- (010) Mg₂ZnO₃ surface (space group Immm), 6.4 Å thick: PBEsol+D3(BJ) E_vac − E_CBM 2.42 eV
- (010) ordered SnS₀.₅Te₀.₅ surface (space group Cm), 8.5 Å thick: PBEsol ionization energy 4.55 eV